{"compound": "BaSr2Al2Sn2", "space_group": "Immm", "method": "DFT-r2SCAN", "electron phonon coupling lambda": 0.33, "three lowest branches share of lambda [%]": 8, "superconducting temperature [K]": 0.00, "superconducting temperature anisotropic [K]": 0.00, "Sommerfeld coefficient with phonon enhancement [mJ/(K² mol of formula units)]": 6.7, "states of both spins at Fermi level [per eV per atom]": 0.31}
{"compound": "Fe3Co", "space_group": "P4/mmm", "method": "DFT-PBEsol", "electron phonon coupling lambda (carriers by spin, minority)": 0.29, "transport electron phonon coupling (carriers by spin, minority)": 0.29}
{"compound": "BaRh2Sn2", "space_group": "I4/mmm", "method": "DFT-r2SCAN", "electron phonon coupling lambda": 0.25, "three lowest branches share of lambda [%]": 50, "superconducting temperature [K]": 0.00, "superconducting temperature anisotropic [K]": 0.00, "Sommerfeld coefficient with phonon enhancement [mJ/(K² mol of formula units)]": 4.6, "states of both spins at Fermi level [per eV per atom]": 0.31}
{"compound": "Bi3Se4", "space_group": "R-3m", "method": "PBEsol with spin–orbit coupling", "electron phonon coupling lambda": 0.70, "three lowest branches share of lambda [%]": 22, "superconducting temperature [K]": 2.4, "superconducting temperature anisotropic [K]": 2.4, "superconducting temperature by McMillan's formula [K]": 2.7, "superconducting temperature by Allen and Dynes formula [K]": 2.7}